Simulation summary

DFT (PBEsol) gives In_Si (site 1 of 5) in ordered Ge0.5Si2.5N4 in Pm (1 in 10) (remark: doubtful: the moment doesn't fit the electron count, so bands are partly filled on this k-mesh) a net spin magnetization integrated over the cell of 0.564 μB and a maximum site-projected spin moment of 0.067 μB.
DFT (LDA) gives Sb_Te (7-fold site) in MnNa6Te4 in P63mc (12.5% Sb) a net spin magnetization integrated over the cell of 9 μB and a maximum site-projected spin moment of 3.911 μB.
DFT (PBE) gives the (110) surface of zinc-blende AlAs in F-43m (16.2 Å film) a specific surface energy of 0.7 J m-2.
rSCAN gives a sheet of Si4Ge2As3P3 (remark: doubtful) an electron affinity χ of 3.9 eV.
DFT (PBEsol) gives CrB4 (chromium tetraboride) in Immm a D(E) averaged from about 0.4 eV below to about 0.4 eV above EF of 0.130 states/eV per atom.
DFT (PBEsol) predicts that Pt2Al3 in P-3m1 has a D(E) averaged from about 0.2 eV below to about 0.2 eV above EF of 0.172 states/eV per atom.
DFT (PBEsol) gives Cd_Al in AlLiSi in P4/nmm (12.5% Cd) a D(E) averaged from about 0.4 eV below to about 0.4 eV above EF of 0.197 states/eV per atom.
RPBE predicts that ordered Sn0.5Si0.5C in P63mc has an electron effective mass of 0.34 mₑ.
DFT (r2SCAN) predicts that In4AlPAs4 in Imm2 has a formation energy of -0.4 eV per atom.
DFT (PBEsol) predicts that neutral B_i in FeN (iron mononitride) in I-4m2 (under +2.4% of biaxial strain in the (001) plane, 32-atom cell) has a D(E) averaged from about 0.4 eV below to about 0.4 eV above EF of 0.480 states/eV per atom.
MACE-MPA-0 (machine-learned potential) gives the (110) surface of AuGaAl in P4mm (12.9 Å film) a specific surface energy of 0.6 J m-2.
SevenNet-l3i5 (machine-learned potential) predicts that SnZrSi2O8 in Immm has a volume per atom of 10 A^3/atom.
DFT (LDA) gives the (010) surface of GaB2N2As in Cm (7.5 Å film) a specific surface energy of 0.6 J m-2.
PBE+D3(BJ) gives a sheet of InSb2S4Cl in C2/m (1 layer) an IP of 6.1 eV.
DFT (PBEsol) predicts that GaMoAs in I4mm has a D(E) averaged from about 0.2 eV below to about 0.2 eV above EF of 0.223 states/eV per atom and a Fermi-surface average of vF of 3.615 10⁵ m/s.
DFT (LDA) predicts that a 2D form of Hf3Se4STe (remark: doubtful) has an electron affinity χ of 5.0 eV.